Calculated properties

We ran DFT (r2SCAN) on InNbSeS [P3m1] and found that its nearest neighbours (Nb–S) is 2.48 Å, its nearest neighbours (Nb–Se) is 2.59 Å and its nearest neighbours (In–S) is 2.77 Å.
We ran DFT (r2SCAN) on TaNb12Ir3 [Pmmm] and found that its states at the Fermi level per eV per atom of its element (Ta 5d) is 1.01, its states at the Fermi level per eV per atom of its element (Nb 4d) is 0.67 and its states at the Fermi level per eV per atom of its element (Ir 5d) is 0.32.
We ran r²SCAN+rVV10 on Ce₂Sb [I4/mmm] and found that its states at the Fermi level per eV per atom of its element (Ce 5d) is 0.81, its states at the Fermi level per eV per atom of its element (Ce 4f) is 0.99, its states at the Fermi level per eV per atom of its element (Sb 5s) is 0.007 and its states at the Fermi level per eV per atom of its element (Sb 5p) is 0.089.
We ran r²SCAN+U+rVV10 on KCu₂MoCl₈ [P1̄] and found that its field gradient Vzz (K) is -1.75 ×10²¹ V/m², its field gradient's asymmetry (K) is 0.17, its quadrupole coupling size (K) is 2.55 MHz, its highest NQR line (K) is 1.28 MHz, its field gradient Vzz (Cu) is -7.93 ×10²¹ V/m² and its field gradient's asymmetry (Cu) is 0.24.
We ran DFT (r2SCAN) on Zr₃PdPt₂ZnAl₂ [Amm2] and found that its resistivity times mean free path along worst axis is 78.0 ×10⁻¹⁶ Ω m².
We ran DFT (r2SCAN) on Hf₂NiAl₃ [P6₃/mmc] and found that its interband ε2 (0.5 eV) is 55, its interband ε2 (0.75 eV) is 47, its interband ε2 (1 eV) is 29, its interband ε2 (1.25 eV) is 24, its interband ε2 (1.5 eV) is 18 and its interband ε2 (2 eV) is 21.
We ran DFT (r2SCAN) on MgFeRh₂C [P4/mmm] and found that its net magnetic moment is 0.00 μB per atom.
When Ba2CrSe4 [Pnma] is calculated with r²SCAN+rVV10, the formation energy is -1.61 eV per atom.
We ran DFT (r2SCAN) on Pb6O(BO3)3F [Pbcm] and found that its distance to the next valence band is 0.00 eV.
We ran r²SCAN+rVV10 on Tl2ZnBr3Cl [P21/m] and found that its hole mass (at 2° from [101]) is 0.45 m_e, its hole mass (along b) is 3.2 m_e and its hole mass (at 20° from a) is 7.0 m_e.
We ran DFT (r2SCAN) on Zr₆VAs₂ [P6̄2m] and found that its formation energy is -0.66 eV per atom.
We ran hybrid DFT (HSE06) on RaCoCm₂S₅ [I4/mcm] and found that its computed band gap is 1.93 eV.
When La₂Pt₃GaGe₄ [P4̄m2] is calculated with DFT (r2SCAN), the mean interband ε2 from 800 to 2500 nm is 27.
We ran DFT (r2SCAN) on Mg₄In₂N [I4₁/amd] and found that its shear modulus is 49.5 GPa, its Young's modulus is 119 GPa, its Poisson ratio is 0.20, its density is 4.45 g/cm³, its hydrostatic bulk modulus is 66.2 GPa and its universal anisotropy index is 0.25.
We ran DFT (r2SCAN) on RhPt₂Ge₄ [C2/m] and found that its states at the Fermi level is 0.22 per eV per atom.
We ran DFT (r2SCAN) on V2SnC [R-3m] and found that its states at Fermi level with spin-orbit coupling is 0.61 per eV per atom.